the gas-phase oxidative addition Ni(CO)3 + CH4 → NiH(CH3)(CO)3; PBE0-D3(BJ)//ωB97X-D3(BJ) (remark: the same calculation in ωB97M-V missed its lab check on activation energies; a far lower saddle may exist); activation enthalpy ΔH‡ at 298 K for the singlet pathway from isolated reactants: 212.1 kJ/mol
the gas-phase reaction B(tBu)Cl2 → BHCl2 + Me2C=CH2; r²SCAN-D4//PBE0-D3(BJ) (remark: the same calculation in ωB97M-V missed its lab check); enthalpy of activation at 298 K (one step): 159.9 kJ/mol
gas-phase reaction Pt(CH₂CHCH₂)₂ + HCOOH → Pt(CH₂CHCH₂)(HCOO) + CH₃CHCH₂; r²SCAN-D4//ωB97X-D3(BJ) (remark: the same calculation in ωB97M-V missed its lab check on activation energies; part of the path wasn't followed, so the barrier may be higher); activation enthalpy ΔH‡ at 298 K for the singlet pathway from isolated reactants: 26.9 kJ/mol
exchange reaction Ga(CH₃)₃(g) + SiH(CH₃)₃(g) → GaH(CH₃)₂(g) + Si(CH₃)₄(g); r²SCAN-D4//ωB97X-D3(BJ) (remark: not checked against measurements); activation enthalpy ΔH‡ at 298 K for the singlet pathway from isolated reactants: 101.7 kJ/mol
the gas-phase reaction BH2N(C(CH3)(NCH(CH3)2))(CH(CH3)2) → CH3CH(CH3)NC(CH3)NC(CH3)CH3 + BH3; r²SCAN-D4//PBE0-D3(BJ) (remark: the same calculation in ωB97M-V missed its lab check on main-group barriers; the saddle lies below the separated products); activation enthalpy at 298 K (one step): 103.1 kJ/mol
oxo-transfer reaction PtCl₂(CO) + N₂O → PtOCl₂(CO) + N₂ in the gas phase; PBE0-D3(BJ)//ωB97X-D3(BJ) (remark: the same calculation in ωB97M-V missed its lab check on activation energies; strong spin-orbit coupling is left out); activation enthalpy ΔH‡ at 298 K for the singlet pathway from isolated reactants: 122.6 kJ/mol
the gas-phase oxidative addition RhCl(CO) + NH3 → RhH(NH2)Cl(CO); r²SCAN-D4//ωB97X-D3(BJ) (remark: the same calculation in ωB97M-V missed its lab check on activation energies); activation enthalpy ΔH‡ at 298 K for the singlet pathway from isolated reactants: -11.4 kJ/mol
the gas-phase reaction B(nBu)Cl2 → BHCl2 + C4H8, C4H8: 1-butene; CCSD(T)//PBE0-D3(BJ) (remark: the same calculation in ωB97M-V missed its lab check); enthalpy of activation at 298 K (one step): 158.1 kJ/mol
the gas-phase reaction GeH3(OiPr) → GeH2 + iPrOH; ωB97M-V//PBE0-D3(BJ) (remark: not checked against measurements); enthalpy of activation at 298 K (one step): 231.6 kJ/mol; single-step barrier height in Gibbs free energy at 298 K and 1 bar: 232 kJ/mol; single-step barrier height in Gibbs free energy at 500 K and 1 bar: 232 kJ/mol; single-step barrier height in Gibbs free energy at 700 K and 1 bar: 232 kJ/mol
gas-phase insertion Pt(CH3)2(cod) + SiCl2 → Pt(SiCl2CH3)(CH3)(cod), cod: 1,5-cyclooctadiene; PW6B95-D3(BJ)//ωB97X-D3(BJ) (remark: the same calculation in ωB97M-V missed its lab check on activation energies); activation enthalpy ΔH‡ at 298 K for the singlet pathway from isolated reactants: -55.7 kJ/mol
gas-phase reaction GeMe3(iBu) → GeHMe3 + Me2C=CH2; ωB97M(2)//PBE0-D3(BJ) (remark: not checked against measurements); enthalpy of activation at 298 K (one step): 361.0 kJ/mol
gas-phase reaction SiCl(CH3)3 + Si(OH)3(Si(OH)3) → Si(CH3)3(Si(OH)3) + SiCl(OH)3, second reactant: a molecular model of an oxygen vacancy, which is an Si-Si bond; surface modeled: silica; ωB97M-V//ωB97X-D3(BJ) (remark: not checked against measurements; another of the model's groups binds in the highest saddle, which may lie too low); activation enthalpy ΔH‡ at 298 K for the singlet pathway from isolated reactants: 204.3 kJ/mol
gas-phase reaction Ga(dmap) + H2O → Ga(OH) + Hdmap, dmap: 1-dimethylamino-2-propoxo; PBE0-D3(BJ) (remark: not checked against measurements; the saddle lies below the separated products; the reactants first form a complex; the barrier from the reactants' complex may be much higher); ΔH^‡ at 298 K for one step, referenced to isolated reactants: -19.0 kJ/mol; entropy change from separated reactants to the transition state of one step (298 K, 1 bar): -161 J/(mol K)
gas-phase reaction GaMe2(NEtMe) → GaHMe2 + MeN=CHMe; PBE0-D3(BJ) (remark: not checked against measurements); enthalpy of activation at 298 K (one step): 145.8 kJ/mol; entropy of activation at 298 K and 1 bar (one step): -16 J/(mol K)
gas-phase addition reaction of MoO₂Cl₂ with NH₃ giving Mo(NH₂O)(OH)Cl₂; PBE0-D3(BJ)//ωB97X-D3(BJ) (remark: not checked against measurements); enthalpy of activation at 298 K (triplet pathway, from separated reactants): 299.4 kJ/mol
gas-phase reaction Ti(NiPr2)(OMe)3 → Ti(NHiPr)(OMe)3 + propene; ωB97M(2)//PBE0-D3(BJ) (remark: not checked against measurements); enthalpy of activation at 298 K (one step): 281.5 kJ/mol
exchange reaction NbF₅(g) + SiH(CH₃)₃(g) → NbHF₄(g) + SiF(CH₃)₃(g); PBE0-D3(BJ)//ωB97X-D3(BJ) (remark: not checked against measurements); activation enthalpy ΔH‡ at 298 K for the singlet pathway from isolated reactants: 49.9 kJ/mol
gas-phase abstraction Ir(MeCp)(chd) + NH2 → Ir(cyclo[CH2CHCHCHCHCH])(MeCp) + NH3, chd: 1,3-cyclohexadiene; ωB97M-V//ωB97X-D3(BJ) (remark: this method missed its lab check on activation energies); enthalpy of activation at 298 K (doublet pathway, from separated reactants): 14.5 kJ/mol
exchange reaction TaF₅(g) + SiH₂I₂(g) → TaF₄I(g) + SiH₂FI(g); r²SCAN-D4//ωB97X-D3(BJ) (remark: not checked against measurements); activation enthalpy ΔH‡ at 298 K for the singlet pathway from isolated reactants: 41.5 kJ/mol
the gas-phase reaction PH2(NCO) → PH + HNCO; PBE0-D3(BJ) (remark: not checked against measurements; the products need a change of spin); enthalpy of activation at 298 K (one step): 257.2 kJ/mol; entropy of activation at 298 K and 1 bar (one step): 2 J/(mol K)
gas-phase reaction MoCl4(thf)2 + H2 → MoHCl3(thf)2 + HCl, thf: tetrahydrofuran; PBE0-D3(BJ) (remark: not checked against measurements; oxidative addition wasn't searched); ΔH^‡ at 298 K for one step, referenced to isolated reactants: 128.1 kJ/mol; entropy change from separated reactants to the transition state of one step (298 K, 1 bar): -105 J/(mol K)
the gas-phase reaction Zn(iPr)Cl → ZnHCl + propene; CCSD(T)//PBE0-D3(BJ) (remark: not checked against measurements); enthalpy of activation at 298 K (one step): 215.6 kJ/mol
gas-phase reaction Sn(tBu)(NMe2)3 → SnH(NMe2)3 + Me2C=CH2; PBE0-D3(BJ) (remark: not checked against measurements); enthalpy of activation at 298 K (one step): 295.1 kJ/mol; entropy of activation at 298 K and 1 bar (one step): -3 J/(mol K)
gas-phase reaction AsH2(iPr) → AsH + C3H8; ωB97M(2)//ωB97M-V (remark: not checked against measurements; the products need a change of spin); enthalpy of activation at 298 K (one step): 201.5 kJ/mol
exchange reaction TiF₄(g) + Zn(C₂H₅)₂(g) → Ti(C₂H₅)F₃(g) + Zn(C₂H₅)F(g); ωB97M-V//ωB97X-D3(BJ) (remark: not checked against measurements; the saddle lies below the separated products); activation enthalpy ΔH‡ at 298 K for the singlet pathway from isolated reactants: 15.7 kJ/mol
gas-phase reaction Al(CH3CH(CH2)CH3)2I → AlH(CH3CH(CH2)CH3)I + CH3C(CH2)CH3; PBE0-D3(BJ) (remark: the same calculation in ωB97M-V missed its lab check on main-group barriers; the saddle lies below the separated products); activation enthalpy at 298 K (one step): 100.8 kJ/mol; activation entropy at 298 K and 1 bar (one step): -12 J/(mol K)
the gas-phase reaction MoOCl4 + SiH4 → Mo(O)HCl3 + SiH3Cl; r²SCAN-D4//PBE0-D3(BJ) (remark: not checked against measurements); ΔH^‡ at 298 K for one step, referenced to isolated reactants: 79.5 kJ/mol
gas-phase reaction vtms → Si(CH2)(CH3)2 + C2H4, vtms: vinyltrimethylsilane, SiC5H12; ωB97M-V//PBE0-D3(BJ) (remark: this method missed its lab check on main-group barriers); activation enthalpy at 298 K (one step): 356.5 kJ/mol
exchange reaction Ga(CH₃)₃(g) + SiH₂Cl₂(g) → GaH(CH₃)₂(g) + SiHCl₂CH₃(g); PW6B95-D3(BJ)//ωB97X-D3(BJ) (remark: not checked against measurements); activation enthalpy ΔH‡ at 298 K for the singlet pathway from isolated reactants: 77.2 kJ/mol
gas-phase reaction SnH3(iBu) → SnH4 + Me2C=CH2; ωB97M(2)//PBE0-D3(BJ) (remark: not checked against measurements); enthalpy of activation at 298 K (one step): 316.9 kJ/mol
the gas-phase reaction Lu(OEt)3 → LuH(OEt)2 + MeCHO; ωB97M(2)//PBE0-D3(BJ) (remark: not checked against measurements; the saddle lies below the separated products); enthalpy of activation at 298 K (one step): 128.1 kJ/mol
the gas-phase reaction Al(CH2CHCH2)(CH3)2 → Al(CH2CHCH)(CH3) + CH4; ωB97M-V//PBE0-D3(BJ) (remark: this method missed its lab check on main-group barriers); activation enthalpy at 298 K (one step): 208.1 kJ/mol